Computed values

* MnPd8 [I4/mmm], -1% isotropic strain within the (110) plane: PBEsol+DMFT calculated VBM–CBM gap 0.00 eV
* BaC2 [C2/c]: SCAN calculated minimum direct energy gap 2.439 eV